Simulation summary

crystal & case & method & remark & ¹¹⁵In quadrupolar coupling constant C_Q [MHz] \\
\hline
InGaZnO4 in the amorphous state & In atom (bonded to 5 O; 3.06 Å from the defect) at an O vacancy holding two H (charge +2; as one H on metal and a hydroxyl; the missing O was bonded to 3 In; nearest metals In at 2.0 Å, In at 2.1 Å, In at 2.3 Å, Zn at 3.1 Å and In at 3.2 Å) & LAK on r²SCAN geometries & such values missed their lab check, which had only other elements; a learned potential made the glass & 288 \\